Within r²SCAN, a Zn atom (bonded to 4 O; to 5 O without the defect; 3.97 Å from the defect) at interstitial H (charge -1; as H on metal; nearest metals Ga at 1.6 Å, Zn at 1.7 Å, Zn at 2.7 Å, Ga at 2.7 Å and Ga at 3.2 Å) in amorphous gallium zinc oxide with an atomic Ga:Zn ratio of 1:1 (remark: not checked against measurements; a learned potential made the glass; usually not the lowest form at this charge; includes a lasting rearrangement of the glass; without the cell's charged background, about 0.2 eV higher per unit of positive charge; with the core hole its sign may differ) is found to have a Zn 1s binding energy shift in the initial-state approximation, relative to the Zn mean in the pristine film of 0.29 eV and a change in the atom's initial-state Zn 1s binding energy on introducing the defect of 0.06 eV. Within rev-vdW-DF2 on r²SCAN+rVV10 geometries, the reaction Se-Se + H2S → Se-SH + H-Se of one molecule with one Se-Se bond in GeSe$_{2}$ in the amorphous state (at one 2.36 Å bond picked as typical, with the attacked Se bonded to 1 Se and 1 Ge, and the leaving Se to 1 Ge and 1 Se at an angle of 98° to the bond) (remark: barely checked against measurements; a learned potential made the glass; other bonds change too; probably about 0.2 eV too low, to judge by coupled cluster on molecules; the highest of 2 saddles) is found to have an energy of the transition state with respect to the separated reactants (free molecule and glass) of 1.23 eV and a ΔE‡ relative to the molecule's lowest minimum beside the bond of 1.50 eV. An N atom (bonded to 2 H and C, and to Si of the surface) of intact adsorbed aniline on bare 4H-SiC(11-20) (coverage 0.93 per nm²) was studied in r²SCAN ΔSCF on r²SCAN+rVV10 geometries (remark: not checked against measurements), where its N 1s core-level shift with respect to N bound to 2 H and C in gaseous aniline equals 0.44 eV, its initial-state part of the N 1s shift (relative to N bonded to 2 H and C in gaseous aniline) equals 2.64 eV and its final-state (screening) part of the N 1s shift (relative to N bonded to 2 H and C in gaseous aniline) equals -2.20 eV. Within HISS, F interstitial in amorphous In-Ga-Zn-O (In:Ga:Zn = 1:4:1) (at a site where it rests at charge -1 as a fluoride ion, with F bonded to Ga at 1.90 Å, In at 2.19 Å, Fermi level at the conduction band minimum, against ½F2) (remark: a learned potential made the glass; not checked against measurements; one site in one model; includes a lasting rearrangement of the glass) is found to have a formation energy of the defect in the -1 charge state of -4.43 eV.